First-principles data

monoclinic Pd8AgZn2 (C2/m), (100)-oriented surface, 13.1 Å slab; optPBE-vdW; average DOS within approximately ±0.2 eV of the Fermi level 0.830 states/eV per atom
orthorhombic Mg4La2AuAg (Amm2); WC; average DOS within approximately ±0.2 eV of the Fermi level 0.651 states/eV per atom
Ca2Mg2Cu, film, in (11-20) orientation,, ~8 Å thick, indexed on the ordered crystal's axes, outermost Ca replaced by Li; r²SCAN (remark: doubtful); average DOS within approximately ±0.2 eV of the Fermi level 0.443 states/eV per atom
trigonal Pt2In3 (P-3m1), (0001)-oriented surface, 11.1 Å slab; v2-sregTM; average DOS within approximately ±0.2 eV of the Fermi level 0.346 states/eV per atom
monoclinic HfTaS2Se2 (C2/m), nanosheet, 2L; LDA; average DOS within approximately ±0.2 eV of the Fermi level 0.399 states/eV per atom
CoNiCu2 (R-3m), (11-20) surface, 7.4 Å film; GGA-PBEsol; average DOS within approximately ±0.2 eV of the Fermi level 0.976 states/eV per atom; spin polarisation near the Fermi level -58.85 %; max. atomic spin moment m_s 1.826 μB
tetragonal MgZrRh (P4/nmm), (100)-oriented surface, 16.2 Å slab; HSE; average DOS within approximately ±0.2 eV of the Fermi level 0.447 states/eV per atom
cubic HfRu2Ge (Fm-3m), (110)-oriented surface, 6.6 Å slab; GGA-PBEsol (remark: doubtful); average DOS within approximately ±0.2 eV of the Fermi level 0.716 states/eV per atom
monoclinic AgAuTe (C2/m), (001)-oriented surface, 22.2 Å slab; HSE; average DOS within approximately ±0.2 eV of the Fermi level 0.099 states/eV per atom
MgYPt4Al2, film, in (11-20) orientation,, ~9 Å thick, indexed on the ordered crystal's axes, outermost Mg replaced by Zn; GGA-PBEsol; average DOS within approximately ±0.2 eV of the Fermi level 0.448 states/eV per atom
rhombohedral La2NiCuO6 (R-3), (11-20)-oriented surface, 10.9 Å slab; GGA-PBEsol; average DOS within approximately ±0.2 eV of the Fermi level 0.335 states/eV per atom
rhombohedral CoNi2Al4 (R-3m), (0001)-oriented surface, 19.4 Å slab; SCAN+rVV10; average DOS within approximately ±0.2 eV of the Fermi level 0.184 states/eV per atom
tetragonal Sr2MgAg (P4/mmm), (110)-oriented surface, 11.1 Å slab; r²SCAN (remark: doubtful); average DOS within approximately ±0.2 eV of the Fermi level 0.780 states/eV per atom
Mg3La, film, in (0001) orientation,, t ≈ 8 Å, outermost La atoms replaced with Ca; r²SCAN (remark: doubtful); average DOS within approximately ±0.2 eV of the Fermi level 0.866 states/eV per atom
tetragonal NbNi2 (I4/mmm), (001)-oriented surface, 11.7 Å slab; HSE; average DOS within approximately ±0.2 eV of the Fermi level 0.391 states/eV per atom
hexagonal CrRh2 (P6_3/mmc); LDA; average DOS within approximately ±0.2 eV of the Fermi level 0.818 states/eV per atom